When a C atom (in C2H5; bonded to 3 H and C) of the adsorbed product of the step ZnEt2 → ZnEt* + Et* on clean (111) surface of platinum (adsorbed at a surface density of 0.94 × 10¹⁴ per cm²) is calculated with r²SCAN+rVV10 (remark: the program warned about the relaxation's electronic state; the product may have lower forms), the shortest C–H bond length is 1.09 Å, the d_max(C–H) is 1.10 Å, the C–C bond length is 1.51 Å and the perpendicular height above the outermost heavy atom of the adsorbate-free substrate is 3.0 Å.

We ran r²SCAN+rVV10 on a C atom (in C4H10O3P; bonded to 2 H, C and P) of reacted BuPO3H2 (split into C4H10O3P (on Mo) and H (on O)) on Mo(110), with half a layer of O in threefold hollows (2×1) (coverage 0.55 per nm²) (remark: other products may be lower) and found that its shortest C–H bond length is 1.09 Å, its d_max(C–H) is 1.10 Å, its C–C bond length is 1.53 Å, its C–P bond length is 1.77 Å and its perpendicular height above the outermost heavy atom of the adsorbate-free substrate is 2.8 Å.

We ran r²SCAN+rVV10 on a C atom (in C2H6Al; bonded to 3 H and Al, and to W of the surface) of the adsorbed product of the step AlHMe2 → AlMe2* + H* on bare W(110) (coverage 0.88 per nm²) (remark: the product may have lower forms) and found that its shortest C–H bond length is 1.09 Å, its d_max(C–H) is 1.10 Å, its C–Al bond length is 2.06 Å, its adsorbate–substrate bond distance d(C–W) is 2.50 Å and its perpendicular height above the outermost heavy atom of the adsorbate-free substrate is 2.6 Å.

When a C atom (bonded to 3 H and Al; one of 2 alike) of intact adsorbed AlMe2(OiPr) on bare MgO(100) surface (adsorbed at a surface density of 0.71 × 10¹⁴ per cm²) is calculated with r²SCAN+rVV10, the shortest C–H bond length is 1.09 Å, the d_max(C–H) is 1.10 Å, the C–Al bond length is 1.98 Å and the perpendicular height above the outermost heavy atom of the adsorbate-free substrate is 2.9 Å.